Calculated properties

With DFT (LDA), we obtain for RuCoB [Fmmm] a net magnetic moment μ of 0.4 μB/atom.
With optB88-vdW, we obtain for monoclinic ordered In0.5Ga0.25Al0.25P [Pm] a theoretical direct band gap of 0.919 eV.
With DFT (LDA), we obtain for a two-dimensional (2D) nanosheet of TiBr3 (titanium tribromide) (biaxial in-plane strain ε = +1.5%) a largest on-site spin moment of 0.841 μB, a strain energy per atom of 2.193 meV/atom and a mean normal membrane stress (tension positive) of 0.611 N/m.
With MACE-MPA-0 (machine-learned potential), we obtain for HfTi2WO8 [Imm2] (remark: without LO-TO splitting) a highest phonon wavenumber at q = 0 (without LO–TO splitting) of 698 cm-1.
Calculations on AlBN2 [P3m1] with DFT-PBEsol (remark: without LO-TO splitting) yield a highest phonon wavenumber at q = 0 (without LO–TO splitting) of 1019 cm-1.
Calculations on SnSi4C5 [P3m1] with DFT-PBEsol yield a theoretical direct band gap of 2.313 eV.
Calculations on L12 Pt3Ga with DFT-r2SCAN yield a B_0 of 240 GPa.
Calculations on TiMoCo [Ima2] (-1.2% biaxial strain in the (100) plane) with RPBE yield a DOS within ~0.2 eV of E_F of 1.010 states/eV per atom.
Calculations on CsCuO2 [Cmcm] (+0.75% biaxial strain in the (001) plane) with DFT-PBE (remark: doubtful) yield a direction-averaged hole mass m_h (harmonic mean) of 3.675 m0.
With PET-OMat-S+D3(BJ) (machine-learned potential), we obtain for 2H-tungsten diselenide [P63/mmc] (biaxially strained by -3.6% in the (0001) plane) a strain energy per atom of 38.50 meV/atom and a mean in-plane stress (negative in compression) of -9.031 GPa.
With vdW-DF2, we obtain for rhombohedral PbSi4CGe4 [R3m] (at 3 GPa) a volume per atom of 22 A^3/atom.
Calculations on rhombohedral HfSi6C7 [R3m] with PET-OMAD-S (machine-learned potential) yield a volume per atom of 11 A^3/atom.
Calculations on hexagonal ordered AlIn0.5Ga0.5O3 [P-6m2] with SevenNet-0 (machine-learned potential) yield a formation energy from the elements of -2.0 eV/atom.
With DFT-PBE, we obtain for monoclinic InHgAsS3 [Cc] a volume per atom of 27 A^3/atom.
With DFT-PBE, we obtain for fluorite-type purple plague a DOS within ~0.2 eV of E_F of 0.306 states/eV per atom and an average electron speed at the Fermi level of 10.88 10⁵ m/s.
Calculations on hexagonal La2SSe2 [P-6m2] with DFT-PBE yield an a of 4.635 angstrom, a unit-cell parameter c of 9.438 angstrom, a ρ of 4.425 g/cm^3, an average nearest-neighbour interatomic distance of 2.923 angstrom, a minimum first-shell distance around La of 2.676 angstrom and a longest La bond length in the first coordination shell of 3.149 angstrom.